Relaxed structures from a DFT study of F on O's site next to a vacancy of Sc in Sc2O3 (Ia-3)

They can include metastable forms and reference structures, such as a clean host or a free molecule. Learned potentials proposed many of the starting structures, and made any amorphous part.

A periodic cell (FO95Sc63, charge -2), relaxed in HSE06:
159
Lattice="0 9.8249 9.8249 -9.8249 -9.8249 0 0 -9.8249 9.8249" pbc="T T T"
F -1.403 -1.117 0.9
O -4.016 -3.575 1.048
O -6.079 -6.001 1.528
Sc -7.355 -7.356 2.457
Sc -4.537 -4.851 2.482
Sc -0.319 0.001 2.518
O -8.656 -8.741 3.394
O -6.132 -3.827 3.365
O -3.86 -0.873 3.578
O -5.99 -8.317 3.753
O -3.822 -6.505 3.755
O -8.311 -6.068 3.84
O -1.525 1.23 3.841
O -0.882 -1.321 3.851
O -3.582 -3.862 4.026
Sc -4.853 -2.426 4.534
Sc -0.007 2.477 4.557
Sc -7.378 -9.47 4.919
Sc -2.483 -5.239 4.897
Sc -7.36 -4.532 4.895
Sc -2.438 -0.371 4.867
Sc -4.904 -7.366 5.262
Sc -0.011 -2.431 5.251
O -8.29 -10.982 5.999
O -3.396 -8.663 5.984
O -6.431 -6.068 5.969
O -1.497 -3.751 5.992
O -3.382 1.165 6.002
O -8.761 -8.3 6.073
O -1.053 -6.438 6.095
O -5.999 -3.379 6.073
O -3.827 -1.54 6.131
O -1.072 3.407 6.069
O -8.641 -13.68 6.438
O -6.083 -8.75 6.432
O -3.75 -5.995 6.446
O -8.668 -3.836 6.423
O -1.154 -1.092 6.502
Sc -2.446 -7.354 7.347
Sc -5.265 -4.894 7.341
Sc -7.367 -12.282 7.37
Sc -9.473 -9.829 7.375
Sc -4.571 -9.83 7.365
Sc -7.377 -7.358 7.361
Sc -0.341 -4.91 7.364
Sc -7.363 -2.455 7.358
Sc -2.445 -2.459 7.364
Sc -4.538 -0.013 7.366
Sc -2.458 2.457 7.373
Sc -0.372 4.925 7.369
O -8.65 -15.82 8.316
O -6.084 -10.883 8.297
O -1.171 -8.751 8.298
O -8.663 -5.966 8.303
O -3.748 -3.854 8.32
O -6.076 -1.07 8.316
O -1.162 1.079 8.314
O -3.847 -8.296 8.65
O -5.981 -6.428 8.648
O -1.07 6.466 8.612
O -6.443 -13.581 8.742
O -8.753 -11.341 8.664
O -8.31 -8.645 8.75
O -6.425 -3.751 8.743
O -1.059 -3.412 8.672
O -8.747 -1.535 8.661
O -3.838 1.515 8.669
O -1.525 3.755 8.735
O -3.38 -10.973 8.771
O -1.514 -6.083 8.763
O -3.395 -1.17 8.781
Sc -9.824 -17.2 9.475
Sc -4.904 -12.312 9.494
Sc -4.913 -2.458 9.471
Sc -0.013 2.478 9.471
Sc -7.349 -15.094 9.834
Sc -7.361 -10.168 9.825
Sc -2.505 -9.413 9.781
Sc -7.356 -5.276 9.82
Sc -2.455 -4.56 9.822
Sc -7.379 -0.373 9.832
Sc -2.456 0.356 9.828
Sc -2.483 5.286 9.88
Sc -9.823 -12.28 10.176
Sc -4.928 -7.361 10.18
Sc -9.792 -2.573 10.18
Sc -4.898 2.461 10.199
O -8.321 -13.576 10.88
O -6.439 -8.636 10.881
O -3.399 -6.071 10.89
O -8.229 -3.751 10.897
O -1.521 -1.168 10.896
O -6.436 1.154 10.901
O -3.369 3.695 10.905
O -8.76 -16.261 10.993
O -5.992 -11.323 10.983
O -1.089 -8.33 10.977
O -8.739 -6.438 10.983
O -3.846 -3.394 10.994
O -5.984 -1.521 10.997
O -1.058 1.509 10.991
O -1.034 5.82 11.152
O -8.672 -10.883 11.326
O -3.751 -8.743 11.313
O -6.07 -5.978 11.341
O -1.171 -3.839 11.345
O -8.678 -1.1 11.342
O -3.747 1.045 11.347
Sc -9.47 -14.729 12.278
Sc -7.364 -12.269 12.275
Sc -5.256 -9.836 12.311
Sc -7.373 -7.37 12.283
Sc -2.456 -7.374 12.277
Sc -9.493 -4.914 12.267
Sc -4.557 -4.912 12.282
Sc -7.375 -2.461 12.298
Sc -2.457 -2.454 12.279
Sc -5.271 -0.001 12.282
Sc -0.353 0.002 12.279
Sc -2.457 2.46 12.291
O -8.666 -8.754 13.219
O -1.17 -5.961 13.21
O -6.072 -3.847 13.226
O -3.751 -1.073 13.222
O -1.16 3.836 13.232
O -8.78 -13.214 13.565
O -6.507 -10.978 13.643
O -5.999 -8.288 13.578
O -3.847 -6.43 13.567
O -8.748 -3.412 13.572
O -1.076 -1.519 13.568
O -8.3 -6.095 13.681
O -3.399 -3.746 13.668
O -6.431 -1.166 13.677
O -1.506 1.154 13.678
Sc -4.916 -2.458 14.386
Sc -0.001 2.461 14.391
Sc -7.371 -9.471 14.729
Sc -2.461 -5.267 14.734
Sc -7.376 -4.569 14.74
Sc -2.457 -0.35 14.735
Sc -4.9 -7.393 15.093
Sc -0.003 -2.455 15.089
O -8.317 -10.986 15.813
O -6.426 -6.089 15.813
O -1.524 -3.74 15.786
O -8.752 -8.311 15.913
O -5.981 -3.397 15.896
O -3.856 -1.503 15.9
O -3.749 -5.988 16.244
O -1.167 -1.056 16.242
O -6.071 -8.769 16.258
Sc -9.469 -9.836 17.198
Sc -7.358 -7.376 17.199
Sc -5.263 -4.908 17.19
Sc -2.463 -2.455 17.192
O -3.751 -3.815 18.055
O -5.97 -6.435 18.491
O -8.312 -8.672 18.588

A periodic cell (FO95Sc63, charge -2), relaxed in DD-r2SCAN (23.5% exact exchange):
159
Lattice="0 9.7988 9.7988 -9.7988 -9.7988 0 0 -9.7988 9.7988" pbc="T T T"
F -1.398 -1.112 0.9
O -4.006 -3.562 1.048
O -6.063 -5.984 1.526
Sc -7.337 -7.337 2.452
Sc -4.525 -4.84 2.477
Sc -0.322 -0.002 2.509
O -8.634 -8.72 3.385
O -6.116 -3.819 3.357
O -3.849 -0.871 3.565
O -5.974 -8.295 3.743
O -3.813 -6.487 3.745
O -8.29 -6.052 3.831
O -0.882 -1.324 3.838
O -1.523 1.225 3.833
O -3.57 -3.85 4.017
Sc -4.843 -2.419 4.522
Sc -0.008 2.468 4.547
Sc -7.36 -9.447 4.906
Sc -2.475 -5.225 4.885
Sc -7.342 -4.522 4.883
Sc -2.431 -0.371 4.855
Sc -4.893 -7.346 5.247
Sc -0.012 -2.427 5.235
O -8.269 -10.955 5.982
O -3.388 -8.64 5.969
O -6.415 -6.053 5.952
O -1.494 -3.743 5.978
O -3.373 1.161 5.985
O -8.74 -8.278 6.057
O -1.051 -6.422 6.08
O -5.983 -3.369 6.057
O -3.82 -1.537 6.115
O -1.069 3.397 6.055
O -8.619 -13.646 6.423
O -6.069 -8.727 6.415
O -3.74 -5.98 6.43
O -8.646 -3.827 6.407
O -1.153 -1.089 6.484
Sc -4.562 -9.804 7.346
Sc -7.358 -7.338 7.342
Sc -2.441 -7.336 7.329
Sc -5.25 -4.881 7.322
Sc -0.339 -4.898 7.347
Sc -2.441 -2.455 7.345
Sc -7.345 -2.449 7.339
Sc -4.529 -0.014 7.347
Sc -7.349 -12.25 7.351
Sc -9.451 -9.803 7.355
Sc -2.453 2.451 7.354
Sc -0.371 4.913 7.35
O -8.627 -15.778 8.295
O -6.069 -10.854 8.275
O -1.169 -8.73 8.278
O -8.641 -5.949 8.281
O -3.739 -3.845 8.298
O -6.061 -1.066 8.295
O -1.161 1.076 8.292
O -8.732 -11.311 8.641
O -3.838 -8.274 8.627
O -5.966 -6.41 8.624
O -1.058 -3.403 8.649
O -8.727 -1.53 8.639
O -3.83 1.51 8.646
O -1.068 6.45 8.591
O -6.427 -13.545 8.72
O -3.371 -10.945 8.749
O -8.289 -8.621 8.728
O -1.511 -6.069 8.742
O -6.41 -3.74 8.721
O -1.523 3.746 8.714
O -3.387 -1.169 8.759
Sc -4.901 -2.451 9.449
Sc -0.015 2.472 9.448
Sc -4.893 -12.278 9.471
Sc 0.001 -7.356 9.453
Sc -7.33 -15.052 9.81
Sc -7.344 -10.139 9.798
Sc -2.498 -9.393 9.759
Sc -7.338 -5.259 9.795
Sc -2.45 -4.55 9.797
Sc -7.36 -0.37 9.807
Sc -2.45 0.352 9.802
Sc -2.478 5.273 9.854
Sc 0 -2.448 10.148
Sc -4.915 -7.341 10.151
Sc -9.77 -2.563 10.154
Sc -4.886 2.455 10.171
O -8.299 -13.54 10.851
O -6.424 -8.613 10.851
O -1.087 -8.309 10.949
O -3.391 -6.057 10.861
O -8.209 -3.741 10.87
O -1.519 -1.166 10.867
O -6.42 1.152 10.872
O -3.36 3.686 10.875
O -8.738 -16.218 10.965
O -5.978 -11.293 10.953
O -8.718 -6.42 10.955
O -3.838 -3.385 10.966
O -5.968 -1.518 10.97
O -1.056 1.505 10.962
O -1.036 5.808 11.128
O -8.65 -10.854 11.297
O -3.743 -8.721 11.284
O -6.056 -5.961 11.311
O -1.17 -3.83 11.316
O -8.656 -1.095 11.312
O -3.737 1.041 11.318
Sc -9.448 -14.691 12.246
Sc -7.346 -12.238 12.242
Sc -2.452 -7.355 12.246
Sc -9.47 -4.9 12.237
Sc -2.452 -2.448 12.248
Sc -0.351 0.001 12.247
Sc -5.242 -9.809 12.276
Sc -7.355 -7.35 12.251
Sc -4.549 -4.899 12.25
Sc -7.356 -2.455 12.266
Sc -5.256 -0.001 12.25
Sc -2.45 2.453 12.258
O -8.644 -8.732 13.184
O -1.169 -5.946 13.175
O -6.057 -3.837 13.191
O -3.742 -1.07 13.187
O -1.157 3.824 13.198
O -8.759 -13.179 13.529
O -5.984 -8.266 13.541
O -3.839 -6.413 13.531
O -8.725 -3.403 13.538
O -1.074 -1.516 13.532
O -6.49 -10.95 13.607
O -8.278 -6.079 13.646
O -3.39 -3.736 13.633
O -6.415 -1.163 13.642
O -1.503 1.151 13.643
Sc -4.904 -2.452 14.35
Sc -0.001 2.453 14.355
Sc -7.352 -9.448 14.691
Sc -2.455 -5.251 14.696
Sc -7.357 -4.56 14.702
Sc -2.452 -0.347 14.696
Sc -0.004 -2.448 15.047
Sc -4.888 -7.374 15.051
O -1.521 -3.73 15.744
O -8.295 -10.957 15.771
O -6.41 -6.074 15.77
O -8.73 -8.289 15.872
O -5.965 -3.388 15.855
O -3.847 -1.5 15.859
O -6.056 -8.747 16.215
O -3.74 -5.972 16.202
O -1.166 -1.052 16.2
Sc -5.247 -4.895 17.145
Sc -2.457 -2.448 17.146
Sc -9.447 -9.811 17.154
Sc -7.339 -7.358 17.155
O -3.741 -3.805 18.009
O -5.954 -6.418 18.442
O -8.29 -8.649 18.54

A periodic cell (FO95Sc63, charge -2), relaxed in r2SCAN:
159
Lattice="0 9.8338 9.8338 -9.8338 -9.8338 0 0 -9.8338 9.8338" pbc="T T T"
F -1.41 -1.121 0.909
O -4.016 -3.569 1.057
O -6.086 -6.002 1.532
Sc -7.363 -7.363 2.46
Sc -4.54 -4.857 2.484
Sc -0.324 -0.001 2.517
O -8.665 -8.754 3.397
O -6.138 -3.835 3.369
O -3.858 -0.88 3.572
O -5.994 -8.323 3.755
O -3.829 -6.51 3.757
O -8.318 -6.076 3.847
O -0.89 -1.333 3.846
O -1.53 1.23 3.849
O -3.577 -3.858 4.025
Sc -4.86 -2.429 4.537
Sc -0.008 2.477 4.562
Sc -7.386 -9.479 4.924
Sc -2.484 -5.244 4.901
Sc -7.368 -4.538 4.901
Sc -2.441 -0.373 4.871
Sc -4.91 -7.372 5.267
Sc -0.013 -2.435 5.255
O -8.298 -10.996 6
O -3.399 -8.669 5.987
O -6.439 -6.076 5.971
O -1.501 -3.753 5.996
O -3.385 1.166 6.004
O -8.774 -8.307 6.081
O -1.052 -6.445 6.103
O -6.002 -3.381 6.08
O -3.836 -1.543 6.136
O -1.071 3.408 6.078
O -8.648 -13.696 6.446
O -6.092 -8.761 6.439
O -8.675 -3.843 6.431
O -3.752 -5.997 6.452
O -1.158 -1.091 6.507
Sc -5.27 -4.899 7.349
Sc -7.375 -12.294 7.378
Sc -9.483 -9.839 7.381
Sc -4.577 -9.839 7.372
Sc -7.384 -7.365 7.368
Sc -2.449 -7.361 7.354
Sc -0.342 -4.916 7.372
Sc -7.371 -2.458 7.366
Sc -2.449 -2.463 7.371
Sc -4.544 -0.013 7.373
Sc -2.462 2.459 7.38
Sc -0.373 4.93 7.377
O -8.657 -15.832 8.323
O -6.093 -10.891 8.304
O -1.175 -8.764 8.306
O -8.67 -5.969 8.31
O -3.75 -3.86 8.327
O -6.085 -1.068 8.324
O -1.167 1.077 8.321
O -1.069 6.472 8.622
O -8.765 -11.353 8.67
O -3.854 -8.304 8.657
O -5.985 -6.435 8.654
O -1.059 -3.415 8.678
O -8.761 -1.536 8.668
O -3.846 1.517 8.675
O -1.528 3.757 8.748
O -6.45 -13.591 8.755
O -3.382 -10.987 8.784
O -8.318 -8.651 8.761
O -1.518 -6.091 8.775
O -6.433 -3.752 8.755
O -3.398 -1.174 8.791
Sc -4.908 -12.322 9.504
Sc 0 -7.382 9.485
Sc -4.919 -2.46 9.481
Sc -0.014 2.48 9.48
Sc -7.357 -15.107 9.844
Sc -7.37 -10.177 9.833
Sc -2.508 -9.425 9.793
Sc -7.365 -5.28 9.829
Sc -2.458 -4.565 9.832
Sc -7.387 -0.373 9.842
Sc -2.459 0.355 9.837
Sc -2.486 5.293 9.89
Sc -4.933 -7.367 10.189
Sc -9.805 -2.571 10.194
Sc 0.001 -2.457 10.185
Sc -4.904 2.463 10.208
O -8.328 -13.586 10.888
O -6.448 -8.643 10.888
O -3.403 -6.079 10.898
O -8.239 -3.752 10.905
O -1.525 -1.172 10.904
O -6.444 1.158 10.909
O -3.372 3.699 10.912
O -8.772 -16.277 11.005
O -5.996 -11.335 10.995
O -1.089 -8.337 10.99
O -8.752 -6.443 10.996
O -3.854 -3.396 11.007
O -5.988 -1.524 11.01
O -1.057 1.511 11.003
O -1.045 5.833 11.174
O -8.678 -10.891 11.338
O -3.755 -8.754 11.326
O -6.08 -5.98 11.353
O -1.176 -3.846 11.357
O -8.685 -1.098 11.354
O -3.749 1.044 11.359
Sc -9.481 -14.743 12.29
Sc -7.371 -12.282 12.286
Sc -5.261 -9.846 12.321
Sc -7.381 -7.377 12.295
Sc -2.46 -7.381 12.289
Sc -9.503 -4.917 12.28
Sc -4.563 -4.917 12.294
Sc -7.383 -2.463 12.31
Sc -2.46 -2.456 12.291
Sc -5.276 -0.001 12.294
Sc -0.354 0.001 12.29
Sc -2.459 2.462 12.302
O -8.673 -8.766 13.23
O -1.174 -5.965 13.221
O -6.081 -3.853 13.237
O -3.753 -1.071 13.233
O -1.164 3.841 13.244
O -8.791 -13.226 13.576
O -6.002 -8.296 13.589
O -3.854 -6.437 13.578
O -8.76 -3.414 13.584
O -1.075 -1.522 13.579
O -6.513 -10.991 13.658
O -8.308 -6.102 13.697
O -3.401 -3.748 13.684
O -6.438 -1.169 13.693
O -1.509 1.157 13.694
Sc -4.921 -2.461 14.4
Sc -0.001 2.462 14.405
Sc -7.378 -9.48 14.743
Sc -2.464 -5.272 14.749
Sc -2.46 -0.35 14.749
Sc -7.384 -4.574 14.754
Sc -4.906 -7.4 15.107
Sc -0.004 -2.457 15.103
O -8.324 -10.998 15.825
O -6.434 -6.097 15.824
O -1.527 -3.742 15.799
O -8.764 -8.318 15.93
O -5.984 -3.4 15.913
O -3.863 -1.506 15.918
O -6.079 -8.78 16.274
O -3.751 -5.991 16.261
O -1.171 -1.054 16.258
Sc -9.479 -9.846 17.215
Sc -7.365 -7.383 17.216
Sc -5.268 -4.913 17.207
Sc -2.465 -2.457 17.209
O -3.753 -3.822 18.074
O -5.973 -6.442 18.507
O -8.319 -8.678 18.609
